Relaxed structures from a DFT study of interstitial Mg at the perfect screw dislocation in BN (F-43m)

They can include metastable forms and reference structures, such as a clean host or a free molecule. Learned potentials proposed many of the starting structures, and made any amorphous part.

The defect in the perfect supercell (B288MgN288), relaxed in r2SCAN:
577
Lattice="13.2641 -12.5055 0 13.2641 12.5055 0 0 0 10.2107" pbc="T T T"
N 14.739 -8.854 -0.001
B 16.205 -8.341 0.002
N 11.784 -6.774 -0.001
N 16.194 -6.779 0.005
B 13.253 -6.254 0.002
B 17.656 -6.266 0.011
N 13.248 -4.691 0.004
N 17.631 -4.702 0.02
B 10.31 -4.17 0
B 14.713 -4.171 0.008
B 19.072 -4.177 0.045
N 23.537 -2.664 0.022
N 10.311 -2.606 0.001
N 14.708 -2.606 0.01
B 2.967 -2.086 0.001
B 7.374 -2.086 -0.001
B 11.779 -2.084 0.003
B 16.169 -2.085 0.019
N 7.374 -0.522 0
N 11.783 -0.52 0.003
N 16.189 -0.521 0.011
N 20.601 -0.522 0.018
N 25.108 -0.432 0.01
B 0.035 0.018 0.009
B 4.431 -0.003 -0.001
B 8.843 -0.001 0.001
B 13.254 0.001 0.004
B 17.662 0.002 0.016
N 4.428 1.561 0
N 8.844 1.564 0.002
N 13.259 1.564 0.002
N 17.675 1.563 0.006
B 5.896 2.08 0.002
B 10.315 2.085 0.002
B 14.733 2.085 0.003
B 19.151 2.084 0.005
N 5.89 3.641 0.004
N 10.316 3.649 0.002
N 14.737 3.647 0
N 19.157 3.645 0
B 7.361 4.159 0.006
B 11.792 4.169 0.001
B 16.212 4.168 0
N 7.348 5.717 0.008
B 8.822 6.241 0.009
N 8.788 7.8 0.017
B 10.304 8.336 0.002
N 19.026 -2.607 0.075
B 20.499 -2.083 0.082
B 12.535 -10.418 1.27
N 12.526 -8.855 1.274
N 16.946 -8.86 1.278
B 9.578 -8.339 1.272
B 13.998 -8.337 1.276
N 9.576 -6.776 1.274
N 13.99 -6.775 1.279
N 18.406 -6.778 1.283
B 6.634 -6.257 1.273
B 11.047 -6.255 1.276
B 15.457 -6.256 1.283
B 19.876 -6.259 1.287
N 6.637 -4.694 1.273
N 11.045 -4.691 1.277
N 15.446 -4.693 1.287
N 19.859 -4.694 1.295
B 8.107 -4.171 1.274
B 12.513 -4.169 1.28
B 16.905 -4.172 1.297
B 21.337 -4.167 1.303
N 3.706 -2.608 1.274
N 8.109 -2.607 1.275
N 12.512 -2.606 1.281
N 16.89 -2.606 1.307
N 21.323 -2.609 1.303
B 5.171 -2.087 1.274
B 9.577 -2.085 1.277
B 13.978 -2.084 1.285
B 18.347 -2.084 1.319
B 22.825 -2.098 1.256
N 0.761 -0.519 1.275
N 5.17 -0.523 1.275
N 9.579 -0.521 1.277
N 13.987 -0.52 1.282
N 18.393 -0.517 1.296
N 22.846 -0.532 1.257
B 2.224 -0.005 1.275
B 6.638 -0.002 1.276
B 11.048 0.001 1.278
B 15.458 0.002 1.285
B 19.877 0.004 1.289
B 24.344 0.006 1.268
N 2.221 1.564 1.274
N 6.636 1.562 1.278
N 11.051 1.565 1.278
N 15.467 1.564 1.28
N 19.887 1.564 1.282
N 24.32 1.571 1.271
B 3.688 2.081 1.276
B 8.106 2.083 1.279
B 12.524 2.085 1.278
B 16.941 2.086 1.281
B 21.369 2.079 1.271
N 8.103 3.645 1.28
N 12.527 3.648 1.276
N 16.947 3.646 1.277
N 21.368 3.642 1.272
B 5.152 4.163 1.28
B 9.577 4.168 1.279
B 14.002 4.17 1.275
B 18.421 4.167 1.276
N 9.572 5.731 1.278
N 14.007 5.731 1.273
N 18.425 5.728 1.274
B 11.055 6.258 1.273
B 15.482 6.253 1.273
N 11.048 7.812 1.266
N 15.49 7.813 1.272
B 16.961 8.335 1.273
B 12.546 8.374 1.273
N 12.593 9.874 1.328
B 14 10.406 1.278
N 13.272 -10.941 2.547
B 14.744 -10.423 2.548
N 10.314 -8.859 2.549
B 11.788 -8.338 2.55
N 7.369 -6.778 2.55
B 5.903 -4.172 2.549
N 5.909 -2.608 2.549
N 23.58 -2.612 2.53
B 2.97 -2.089 2.55
N 2.967 -0.522 2.55
N 25.068 -0.523 2.54
B 0.015 -0.004 2.54
B 22.108 -0.005 2.538
N 22.106 1.558 2.545
B 23.584 2.084 2.543
B 20.632 4.164 2.55
N 11.792 5.73 2.548
N 16.218 5.728 2.549
B 17.691 6.25 2.549
B 13.273 6.253 2.549
N 17.698 7.811 2.548
B 10.317 8.34 2.536
B 14.754 8.335 2.548
B 11.83 10.406 2.507
N 14.737 -8.858 2.552
B 16.208 -8.339 2.554
N 11.783 -6.775 2.552
N 16.2 -6.775 2.557
B 8.84 -6.256 2.55
B 13.253 -6.254 2.555
B 17.67 -6.255 2.56
N 8.841 -4.692 2.551
N 13.248 -4.691 2.557
N 17.66 -4.691 2.566
B 10.31 -4.17 2.553
B 14.714 -4.169 2.562
B 19.131 -4.167 2.571
N 10.31 -2.606 2.554
N 14.709 -2.605 2.565
N 19.126 -2.605 2.578
B 7.375 -2.086 2.551
B 11.778 -2.084 2.556
B 16.174 -2.083 2.571
B 20.609 -2.084 2.569
N 7.375 -0.522 2.552
N 11.783 -0.52 2.555
N 16.191 -0.518 2.564
N 20.622 -0.521 2.561
B 4.433 -0.002 2.55
B 8.844 -0.001 2.553
B 13.253 0.002 2.557
B 17.667 0.005 2.564
N 4.429 1.563 2.552
N 8.844 1.563 2.554
N 13.259 1.564 2.555
N 17.676 1.565 2.559
B 5.898 2.083 2.554
B 10.315 2.085 2.554
B 14.732 2.086 2.555
B 19.153 2.085 2.555
N 5.894 3.647 2.556
N 10.316 3.648 2.553
N 14.737 3.646 2.552
N 19.157 3.645 2.553
B 7.365 4.167 2.556
B 11.791 4.169 2.551
B 16.212 4.168 2.552
N 7.36 5.731 2.558
B 8.836 6.253 2.555
N 8.83 7.815 2.559
N 13.281 7.799 2.552
N 14.778 9.896 2.553
B 12.534 -10.422 3.82
N 12.527 -8.858 3.825
N 16.949 -8.857 3.83
B 9.578 -8.339 3.824
B 13.999 -8.338 3.827
N 9.576 -6.777 3.826
N 13.993 -6.774 3.83
N 18.414 -6.773 3.835
B 6.634 -6.257 3.826
B 11.047 -6.255 3.828
B 15.463 -6.254 3.833
B 19.887 -6.253 3.835
N 6.638 -4.694 3.826
N 11.044 -4.691 3.829
N 15.456 -4.69 3.836
N 19.883 -4.689 3.841
B 8.107 -4.171 3.827
B 12.512 -4.169 3.832
B 16.925 -4.168 3.838
B 21.361 -4.168 3.829
N 3.714 -2.609 3.823
N 8.109 -2.607 3.828
N 12.511 -2.605 3.833
N 16.923 -2.604 3.842
N 21.363 -2.605 3.84
B 5.176 -2.087 3.825
B 9.577 -2.085 3.829
B 13.977 -2.083 3.835
B 18.398 -2.083 3.843
B 22.855 -2.084 3.79
N 0.759 -0.522 3.818
N 5.173 -0.522 3.826
N 9.579 -0.521 3.83
N 13.986 -0.519 3.834
N 18.408 -0.52 3.84
N 22.849 -0.524 3.814
B 2.229 -0.002 3.821
B 6.64 -0.001 3.828
B 11.048 0.001 3.831
B 15.459 0.003 3.835
B 19.887 0.001 3.833
B 24.335 -0.004 3.807
N 2.221 1.564 3.825
N 6.637 1.564 3.829
N 11.051 1.564 3.831
N 15.467 1.565 3.833
N 19.891 1.561 3.832
N 24.323 1.562 3.819
B 3.691 2.083 3.827
B 8.107 2.084 3.83
B 12.524 2.084 3.83
B 16.941 2.086 3.832
B 21.369 2.081 3.822
N 8.106 3.648 3.832
N 12.528 3.645 3.827
N 16.947 3.646 3.829
N 21.369 3.643 3.825
B 5.156 4.167 3.832
B 9.579 4.167 3.829
B 14.004 4.166 3.827
B 18.422 4.166 3.828
N 9.579 5.731 3.829
N 14.01 5.723 3.825
N 18.426 5.728 3.827
B 15.485 6.249 3.824
B 11.059 6.25 3.82
N 11.062 7.813 3.817
N 15.496 7.809 3.822
B 12.551 8.335 3.812
B 16.967 8.333 3.823
N 12.556 9.896 3.817
B 14.035 10.416 3.811
N 13.277 -10.939 5.097
B 14.749 -10.42 5.1
N 10.316 -8.859 5.099
N 14.739 -8.856 5.103
B 11.789 -8.338 5.101
B 16.21 -8.338 5.105
N 7.369 -6.779 5.103
N 11.784 -6.775 5.103
N 16.203 -6.773 5.108
B 8.84 -6.256 5.103
B 13.254 -6.254 5.105
B 17.674 -6.254 5.11
N 8.841 -4.692 5.104
N 13.249 -4.691 5.107
N 17.667 -4.689 5.113
B 5.904 -4.172 5.102
B 10.31 -4.17 5.105
B 14.716 -4.169 5.108
B 19.138 -4.168 5.111
N 5.91 -2.608 5.102
N 10.31 -2.606 5.106
N 14.712 -2.605 5.108
N 19.14 -2.605 5.12
N 23.618 -2.605 5.057
B 2.982 -2.086 5.092
B 7.375 -2.086 5.104
B 11.778 -2.084 5.108
B 16.178 -2.084 5.108
B 20.619 -2.076 5.108
N 2.973 -0.52 5.096
N 7.376 -0.521 5.105
N 11.783 -0.52 5.108
N 16.194 -0.519 5.11
N 20.629 -0.522 5.114
N 25.081 -0.518 5.083
B 0.03 0.003 5.089
B 4.437 0 5.1
B 8.844 0 5.106
B 13.254 0.001 5.109
B 17.668 0.003 5.11
B 22.111 0.006 5.087
N 4.431 1.565 5.103
N 8.844 1.564 5.107
N 13.259 1.564 5.108
N 17.677 1.563 5.109
N 22.108 1.56 5.098
B 5.9 2.084 5.105
B 10.316 2.084 5.107
B 14.733 2.085 5.108
B 19.153 2.082 5.106
B 23.587 2.085 5.095
N 5.896 3.648 5.107
N 10.317 3.648 5.106
N 14.738 3.645 5.106
N 19.158 3.643 5.105
B 7.368 4.167 5.108
B 11.794 4.163 5.101
B 16.213 4.167 5.105
B 20.632 4.163 5.103
N 7.365 5.733 5.111
N 11.799 5.723 5.096
N 16.219 5.727 5.103
B 8.844 6.246 5.104
B 13.281 6.246 5.096
B 17.692 6.249 5.103
N 8.845 7.813 5.102
N 13.295 7.807 5.088
N 17.699 7.811 5.101
B 10.335 8.331 5.08
B 14.771 8.334 5.09
N 14.788 9.898 5.084
B 11.855 10.425 5.064
B 22.955 -2.023 6.262
N 11.102 7.797 6.346
N 12.629 9.904 6.315
B 14.074 10.425 6.347
B 12.543 -10.413 6.374
N 12.529 -8.854 6.377
N 16.95 -8.857 6.382
B 9.578 -8.339 6.377
B 14.001 -8.335 6.379
N 9.576 -6.776 6.378
N 13.992 -6.773 6.381
N 18.413 -6.776 6.387
B 6.634 -6.257 6.379
B 11.047 -6.254 6.38
B 15.461 -6.255 6.383
B 19.884 -6.261 6.388
N 6.638 -4.694 6.379
N 11.045 -4.691 6.381
N 15.452 -4.692 6.384
N 19.876 -4.692 6.392
B 8.107 -4.171 6.38
B 12.514 -4.169 6.383
B 16.915 -4.172 6.383
B 21.349 -4.198 6.352
N 3.712 -2.607 6.373
N 8.109 -2.607 6.381
N 12.513 -2.605 6.384
N 16.902 -2.607 6.378
N 21.364 -2.609 6.384
B 5.175 -2.086 6.377
B 9.577 -2.085 6.382
B 13.98 -2.084 6.385
B 18.356 -2.084 6.374
N 0.782 -0.513 6.362
N 5.173 -0.521 6.378
N 9.579 -0.521 6.383
N 13.988 -0.52 6.386
N 18.398 -0.522 6.386
N 22.87 -0.513 6.36
B 2.24 0.004 6.371
B 6.639 -0.001 6.381
B 11.049 0.001 6.384
B 15.46 0.001 6.386
B 19.876 -0.001 6.386
B 24.37 0.023 6.361
N 2.227 1.568 6.376
N 6.638 1.563 6.382
N 11.051 1.564 6.384
N 15.468 1.563 6.385
N 19.889 1.557 6.384
N 24.33 1.573 6.368
B 3.694 2.085 6.379
B 8.108 2.083 6.383
B 12.525 2.084 6.383
B 16.942 2.084 6.385
B 21.368 2.079 6.378
N 8.106 3.648 6.384
N 12.528 3.646 6.381
N 16.948 3.645 6.382
N 21.368 3.641 6.378
B 5.156 4.165 6.384
B 9.581 4.165 6.383
B 14.004 4.166 6.38
B 18.422 4.165 6.381
N 9.583 5.733 6.383
N 14.01 5.727 6.377
N 18.426 5.727 6.38
B 11.074 6.231 6.367
B 15.487 6.25 6.377
N 15.496 7.812 6.373
B 12.594 8.337 6.351
B 16.967 8.335 6.375
N 10.594 9.935 7.544
N 13.291 -10.923 7.649
N 10.314 -8.855 7.649
N 19.028 -2.614 7.648
B 2.979 -2.084 7.649
N 25.138 -0.477 7.608
B 0.053 0.027 7.639
N 22.104 1.553 7.649
N 13.294 7.813 7.642
B 10.481 8.268 7.615
B 14.77 8.339 7.648
N 14.788 9.902 7.641
B 11.982 10.455 7.587
B 14.754 -10.413 7.654
N 14.742 -8.852 7.656
B 11.79 -8.335 7.654
B 16.208 -8.339 7.658
N 7.369 -6.779 7.655
N 11.784 -6.773 7.656
N 16.197 -6.777 7.66
B 8.841 -6.256 7.655
B 13.254 -6.253 7.658
B 17.661 -6.265 7.662
N 8.841 -4.693 7.657
N 13.249 -4.69 7.659
N 17.644 -4.701 7.662
B 5.903 -4.171 7.655
B 10.31 -4.17 7.658
B 14.715 -4.17 7.661
B 19.094 -4.188 7.665
N 5.907 -2.608 7.656
N 10.311 -2.606 7.659
N 14.712 -2.606 7.662
B 7.374 -2.086 7.657
B 11.779 -2.084 7.66
B 16.174 -2.085 7.663
N 2.972 -0.519 7.652
N 7.375 -0.522 7.658
N 11.784 -0.52 7.661
N 16.192 -0.522 7.664
N 20.595 -0.531 7.677
B 4.436 0 7.655
B 8.843 -0.001 7.659
B 13.254 0.001 7.661
B 17.664 0 7.666
B 22.111 -0.008 7.658
N 4.431 1.564 7.656
N 8.844 1.564 7.66
N 13.259 1.564 7.66
N 17.677 1.561 7.662
B 5.899 2.082 7.658
B 10.316 2.084 7.66
B 14.733 2.084 7.661
B 19.152 2.081 7.661
B 23.591 2.09 7.651
N 5.894 3.645 7.66
N 10.317 3.649 7.66
N 14.738 3.647 7.658
N 19.157 3.642 7.658
B 7.366 4.163 7.661
B 11.794 4.165 7.658
B 16.213 4.167 7.658
B 20.632 4.163 7.656
N 7.359 5.729 7.666
N 11.799 5.728 7.654
N 16.218 5.729 7.655
B 8.841 6.239 7.668
B 13.281 6.251 7.652
B 17.691 6.25 7.655
N 8.839 7.803 7.654
N 17.697 7.813 7.654
B 20.397 -2.056 7.75
Mg 22.248 -2.866 8.045
B 12.546 -10.403 8.927
N 16.944 -8.864 8.935
N 12.533 -8.846 8.93
B 9.578 -8.34 8.93
B 14.001 -8.332 8.933
N 9.576 -6.777 8.931
N 13.992 -6.772 8.935
N 18.391 -6.799 8.94
B 11.047 -6.254 8.933
B 15.458 -6.256 8.938
B 19.847 -6.294 8.947
N 6.637 -4.694 8.932
N 11.045 -4.691 8.934
N 15.448 -4.693 8.94
B 8.106 -4.171 8.933
B 12.513 -4.17 8.936
B 16.906 -4.175 8.946
N 3.706 -2.607 8.931
N 8.109 -2.607 8.934
N 12.513 -2.606 8.937
B 5.171 -2.086 8.932
B 9.577 -2.085 8.935
B 13.979 -2.084 8.94
N 0.772 -0.511 8.928
N 5.17 -0.522 8.933
N 9.579 -0.521 8.935
N 13.988 -0.521 8.939
N 22.873 -0.47 8.914
B 2.232 0.003 8.931
B 6.638 -0.002 8.934
B 11.049 0.001 8.937
B 15.459 0.001 8.941
B 24.38 0.028 8.924
N 2.224 1.567 8.931
N 6.636 1.562 8.935
N 11.051 1.564 8.936
N 15.467 1.563 8.938
N 19.886 1.561 8.94
N 24.341 1.6 8.915
B 3.689 2.081 8.934
B 8.107 2.082 8.936
B 12.524 2.085 8.936
B 16.941 2.084 8.938
B 21.368 2.076 8.933
N 8.104 3.647 8.938
N 12.528 3.648 8.935
N 16.947 3.645 8.935
N 21.369 3.64 8.93
B 5.144 4.154 8.938
B 9.579 4.166 8.938
B 14.003 4.17 8.934
B 18.422 4.166 8.934
N 9.577 5.735 8.939
N 14.008 5.732 8.931
N 18.425 5.728 8.932
B 11.066 6.244 8.936
B 19.898 6.248 8.932
B 15.484 6.253 8.931
N 11.084 7.813 8.925
N 15.492 7.814 8.928
B 16.963 8.336 8.931
B 12.586 8.351 8.931
N 12.638 9.896 8.874
B 14.063 10.422 8.933
N 19.783 -4.76 8.96
N 16.892 -2.61 8.95
B 18.335 -2.087 8.974
B 23.606 -1.805 8.974
N 18.39 -0.524 8.95
B 19.87 0.005 8.96
B 21.152 -4.221 9.082
N 20.921 -2.688 9.059
B 11.665 10.584 9.867
N 13.286 -10.923 10.206
B 14.748 -10.415 10.208
N 10.315 -8.857 10.206
B 11.789 -8.336 10.208
N 7.369 -6.779 10.208
B 8.841 -6.256 10.208
N 8.841 -4.693 10.209
B 5.902 -4.171 10.208
N 5.906 -2.608 10.208
N 2.966 -0.521 10.209
B 22.105 -0.016 10.205
N 22.105 1.555 10.203
B 23.589 2.086 10.2
B 20.632 4.163 10.208
N 11.794 5.732 10.209
N 16.217 5.73 10.208
B 13.273 6.26 10.209
B 17.69 6.251 10.208
N 13.284 7.82 10.205
N 17.696 7.812 10.207
B 14.756 8.342 10.208
N 14.772 9.899 10.209
